DFT results

Neutral antisite S on the Pt sublattice (next to 6 S) in HfPt2S3Se3 (P3m1) (36 atoms per supercell, pure elements as reference) was studied in r2SCAN+D3(BJ), where its defect formation energy equals 3.0 eV. Within DFT-HSE06, Au incorporated on the Ir sublattice in VIr3 (Pm-3m) (on 1 of 24 sublattice sites) is found to have a density of states within about 0.4 eV of the Fermi energy of 0.417 states/eV per atom. Re incorporated on the In sublattice in tetragonal silver indium sulfide (on 1 of 8 sublattice sites) was studied in PET-OMAD-S (machine-learned potential), where its substitution energy equals 3.2 eV. Within PET-OMat-S (machine-learned potential), Mg3Y3CuZn2 (P-62m) (remark: without LO-TO splitting) is found to have a highest phonon wavenumber at q = 0 (without LO–TO splitting) of 253 1/cm.